{"compound": "a-In-Ga-O (cation ratio In:Ga = 3:1)", "system": "O atom (bonded to 1 In and 2 Ga at 1.82 to 2.14 Å), quenched, defect-free, sample ID 7", "method": "DFT-r2SCAN", "remark": "such values missed their lab check; a learned potential made the glass", "nuclear quadrupole coupling constant C_Q of ¹⁷O [MHz]": 4.79, "quadrupole asymmetry parameter η": 0.68}
{"compound": "amorphous mixed oxide of indium, gallium and zinc in the atomic proportions 4:1:1", "system": "O atom (bonded to 2 In, 1 Ga and 1 Zn; 3.99 Å from the defect) at interstitial H (charge -1; as a hydroxyl; nearest metals In at 2.6 Å, In at 2.7 Å, In at 2.8 Å, Zn at 3.2 Å and In at 3.2 Å)", "method": "DFT-r2SCAN", "remark": "such values missed their lab check; a learned potential made the glass; it may ionize in a larger cell; metals trap two of the electrons, and in HSE06 such forms are almost never as stable as charge +1", "nuclear quadrupole coupling constant C_Q of ¹⁷O [MHz]": -3.35, "quadrupole asymmetry parameter η": 0.45}
{"compound": "a-In-Zn-O (cation ratio In:Zn = 2:1)", "system": "O atom (bonded to 1 In and 2 Zn; 1.71 Å from the defect) at interstitial H (charge +1; as a hydroxyl; nearest metals Zn at 2.5 Å, In at 2.6 Å, In at 2.6 Å, Zn at 2.7 Å and In at 2.8 Å)", "method": "HSE06 on r2SCAN geometries", "remark": "such values missed their lab check; a learned potential made the glass", "nuclear quadrupole coupling constant C_Q of ¹⁷O [MHz]": 4.87}
{"compound": "a-Ga-Zn-O (cation ratio Ga:Zn = 5:1)", "system": "O atom (bonded to 2 Ga and 1 Zn; 2.92 Å from the defect) at interstitial H (charge -1; as a hydroxyl; nearest metals Zn at 2.5 Å, Ga at 2.5 Å, Ga at 2.5 Å, Ga at 2.6 Å and Ga at 2.8 Å)", "method": "LAK on r2SCAN geometries", "remark": "such values missed their lab check; a learned potential made the glass; metals trap two of the electrons; includes a lasting rearrangement of the glass", "nuclear quadrupole coupling constant C_Q of ¹⁷O [MHz]": 4.78}
{"compound": "Ga2O3 with an amorphous structure", "system": "O atom (bonded to 3 Ga; 2.21 Å from the defect) at an O vacancy holding two H (charge +2; as one H on metal and a hydroxyl; the missing O was bonded to 3 Ga; nearest metals Ga at 1.8 Å, Ga at 1.9 Å, Ga at 2.3 Å, Ga at 3.0 Å and Ga at 3.7 Å)", "method": "HSE06 on r2SCAN geometries", "remark": "such values missed their lab check; a learned potential made the glass; the sign means little, as η is near 1", "nuclear quadrupole coupling constant C_Q of ¹⁷O [MHz]": -4.74}
{"compound": "a-In-Zn-O (cation ratio In:Zn = 1:5)", "system": "O atom (bonded to 4 Zn; 2.55 Å from the defect) at an O vacancy (charge +2; the missing O was bonded to 1 In and 3 Zn; nearest metals Zn at 2.4 Å, Zn at 2.5 Å, Zn at 2.7 Å, Zn at 3.1 Å and In at 3.1 Å)", "method": "HSE06 on r2SCAN geometries", "remark": "such values missed their lab check; a learned potential made the glass; includes a lasting rearrangement of the glass", "nuclear quadrupole coupling constant C_Q of ¹⁷O [MHz]": -2.29}
{"compound": "amorphous mixed oxide of indium, gallium and zinc in the atomic proportions 1:1:4", "system": "O atom (bonded to 1 In, 1 Ga and 2 Zn; 2.81 Å from the defect) at an O vacancy (charge 0; the missing O was bonded to 1 Ga and 2 Zn; nearest metals Ga at 1.5 Å, Zn at 1.7 Å, Zn at 2.2 Å, Zn at 3.1 Å and Zn at 3.2 Å)", "method": "HSE06 on r2SCAN geometries", "remark": "such values missed their lab check; a learned potential made the glass; the sign means little, as η is near 1", "nuclear quadrupole coupling constant C_Q of ¹⁷O [MHz]": -2.88}
{"compound": "amorphous mixed oxide of indium, gallium and zinc in the atomic proportions 10:1:1", "system": "O atom (bonded to 3 In and 1 Zn; 2.63 Å from the defect) at an O vacancy holding two H (charge 0; as two H on metals; the missing O was bonded to 3 In and 1 Ga; nearest metals Ga at 1.8 Å, In at 2.3 Å, In at 2.4 Å, In at 2.5 Å and In at 3.6 Å)", "method": "HSE06 on r2SCAN geometries", "remark": "such values missed their lab check; a learned potential made the glass; includes a lasting rearrangement of the glass", "nuclear quadrupole coupling constant C_Q of ¹⁷O [MHz]": 1.74}